DD-RSH-CAM predicts that an interstitial Cu atom (Cu_i) in cubic yttrium(III) oxide (remark: a lower state may be missing; the guest may have taken a host atom's site; the carriers may be the host's own; less sure for a partly filled d or f shell; the host's gap may be too wide; this method missed its lab check) has a (1+/1−) CTL above the VBM of 5.74 eV and a (1+/1−) CTL below the CBM of 1.34 eV.
r2SCAN+rVV10 predicts that vanadium on Zr's site in free-standing monolayer 1T-ZrS2 (remark: such values missed their lab check) has an acceptor ionization energy (0/1−) of 0.75 eV, a (0/1−) CTL below the CBM of 0.78 eV, a charge-state transition energy E(0/-1) on the absolute vacuum scale of -6.05 eV, a (1−/2−) CTL above the VBM of 1.75 eV, a (1−/2−) CTL below the CBM of -0.21 eV and a charge-state transition energy E(-1/-2) on the absolute vacuum scale of -5.05 eV.
HSE06 hybrid DFT predicts that N on O's site in wurtzite ZnO in P63mc (net spin 2 μB at charge +1 and 1 μB at charge 0) (remark: one charge is never the lowest (negative U)) has a (1+/0) CTL above the VBM of 0.36 eV and a donor ionization energy (1+/0) of 2.19 eV.
r2SCAN meta-GGA gives an interstitial H atom complexed with a F substitutional on O (H_i–F_O) in alpha-aluminium oxide (ground-state configuration in each charge state) (remark: the pair may not be bound; not checked against measurements) a (2+/0) CTL above the VBM of 4.06 eV, a pressure derivative of the (+2/0) level position above the valence-band maximum of -5 meV/GPa and a linear pressure coefficient of E_CBM − ε(+2/0) of 54 meV/GPa.
r2SCAN+rVV10 with HSE06 band edges gives interstitial Al in zinc-blende InP in F-43m (remark: a lower state may be missing; an unsure finite-size correction) a (3+/2+) CTL above the VBM of 0.73 eV and a (3+/2+) CTL below the CBM of 0.68 eV.
DD-RSH-CAM predicts that Sn on Al's site in InAl7N8 in Cm (an ordered alloy, on the 2a site with 4 N neighbours at a mean 1.91 Å) (remark: a lower state may be missing; this method missed its lab check) has a (1+/1−) CTL above the VBM of 4.60 eV and a (1+/1−) CTL below the CBM of 0.62 eV.
r2SCAN with HSE06 band edges + a hydrogenic model with r2SCAN's band mass gives an interstitial B atom (B_i) in corundum-type gallia (remark: a lower state may be missing; the host's gap may be too narrow) a (1+/0) CTL above the VBM of 4.62 eV and a donor ionization energy (1+/0) of 0.02 eV.
HSE06 (relaxed in HSE06) gives substitutional N on the O site in amorphous In-Zn-O (In:Zn = 1:2) (O site with Zn–O bonds of 2.00 and 2.09 Å and In–O bonds of 2.08 and 2.09 Å before substitution) (remark: a learned potential made the glass; not checked against measurements, and a related check on crystals missed; one site in one model; may include the glass's own relaxation) a (1+/1−) CTL above the VBM of 1.78 eV.
r2SCAN+rVV10 with spin–orbit coupling predicts that oxygen substituting for boron next to an adsorbed hydrogen atom in suspended monolayer h-BN (remark: the same atoms are lower as another defect; such values missed their lab check) has a (1+/0) CTL above the VBM of -0.52 eV, a charge-state transition energy E(+1/0) on the absolute vacuum scale of -6.56 eV, an acceptor ionization energy (0/1−) of 3.47 eV and a charge-state transition energy E(0/-1) on the absolute vacuum scale of -2.57 eV.
r2SCAN+rVV10 predicts that Ti substituting for W adjacent to V_Se in free-standing monolayer 2H-WSe2 (remark: such values missed their lab check) has a (1+/0) CTL above the VBM of -0.24 eV, a donor ionization energy (1+/0) of 1.94 eV, a charge-state transition energy E(+1/0) on the absolute vacuum scale of -5.58 eV, an acceptor ionization energy (0/1−) of 0.62 eV, a (0/1−) CTL below the CBM of 1.08 eV and a charge-state transition energy E(0/-1) on the absolute vacuum scale of -4.73 eV.
DD-RSH-CAM predicts that F on O's site in α-TeO2 in P41212 (remark: the host's gap may be too wide; this method missed its lab check) has a (1+/1−) CTL above the VBM of 3.20 eV and a (1+/1−) CTL below the CBM of 1.73 eV.
DD-RSH-CAM gives Ni on In's site in bixbyite In2O3 in Ia-3 (on the 8a site with 6 O neighbours at a mean 2.18 Å) (remark: less sure for a partly filled d or f shell; the host's gap may be too wide; this method missed its lab check) a (1+/0) CTL above the VBM of 0.58 eV, a donor ionization energy (1+/0) of 3.10 eV, an acceptor ionization energy (0/1−) of 1.85 eV and a (0/1−) CTL below the CBM of 1.83 eV.
r2SCAN+rVV10 predicts that Ru on Pt's site in free-standing monolayer 1T-PtS2 (remark: such values missed their lab check) has a (1+/0) CTL above the VBM of 0.08 eV, a donor ionization energy (1+/0) of 1.98 eV, a charge-state transition energy E(+1/0) on the absolute vacuum scale of -6.60 eV, an acceptor ionization energy (0/1−) of 1.28 eV, a (0/1−) CTL below the CBM of 0.79 eV and a charge-state transition energy E(0/-1) on the absolute vacuum scale of -5.40 eV.
HISS gives a native Ga interstitial (Ga_i) in hexagonal gallium(III) nitride (net spin moment: 1 μB for charge +2, 0 μB for charge +1) (remark: this method missed its lab check) a (2+/1+) CTL above the VBM of 2.38 eV and a (2+/1+) CTL below the CBM of 1.68 eV.
HSE06 hybrid DFT predicts that an Al substitutional on Si (AlSi) in silicon carbodiimide nitride in Aea2, No. 41 (remark: a lower state may be missing; the host's gap may be too narrow; not checked against measurements) has an acceptor ionization energy (0/1−) of 0.63 eV and a (0/1−) CTL below the CBM of 5.19 eV.
r2SCAN meta-GGA gives a native O interstitial complexed with a Hf substitutional on In (O_i–Hf_In) in indium gallium zinc oxide in P2/m, No. 10 (no cation disorder, lowest-energy defect geometry at each charge) (remark: one charge would lose its carrier to a band; not checked against measurements) a (2+/1+) CTL above the VBM of -0.36 eV, a pressure derivative of the (+2/+1) level position above the valence-band maximum of -28 meV/GPa and a linear pressure coefficient of E_CBM − ε(+2/+1) of 48 meV/GPa.